Calculated properties

LaZn10Al2 (space group Fmmm) | phonons alone in r²SCAN, at 300 K | mean free path of electrons at 300 K in r2SCAN, with any correction for spin-orbit coupling 8.8 nm | phonon-limited resistivity at 300 K in r2SCAN, with any correction for spin-orbit coupling 20.89 μΩ cm
GaAl3Se6 (space group P1) | r²SCAN | density 4.09 g/cm³ | energy above competing phases 3 meV/atom | cohesive energy 3.81 eV/atom
YPtSb (yttrium platinum antimonide) (space group F-43m), temperature: 900, bands: hse06, carriers: holes, doping: 19 | perturbation theory (r²SCAN) | electronic permittivity, as AMSET was given it 17.9
Fe2Pt2O7 (space group P21/c) | r²SCAN+U | net moment 0.0 μB/atom
ScTaO4 (scandium tantalate) (space group C2/m) | r²SCAN0, of the electrons alone, at long wavelengths | birefringence 0.068 | refractive index 1.904
B4As3P (space group I-42m) | r²SCAN | density 4.72 g/cm³ | energy above competing phases 28 meV/atom | cohesive energy 4.79 eV/atom
Li22Cu7Ge7Te4 (space group R3m) | r²SCAN+rVV10 | bulk modulus 47 GPa
LiNbO3 (lithium niobate) (space group R3) | HSE | net moment 0.0 μB/atom
gamma-trititanium pentoxide | PBEsol+U | electronic permittivity 5.88 | lowest optical vibration 81 cm⁻¹ | highest vibration at Γ, with the longitudinal shift 827 cm⁻¹ | largest principal Born charge of Ti 6.56 e | largest principal refractive index 2.48
GeS2 (space group C2/c), carriers: holes | HSE (remark: or more) | hole mass in HSE06, in the heaviest direction 50 mₑ
Cd2Sn2GeTe3Se2 (space group R3m) | r²SCANh | net moment 0.0 μB/atom
In4Ta4MoSe10 (space group Amm2) | rev-vdW-DF2 | net moment 0.0 μB/atom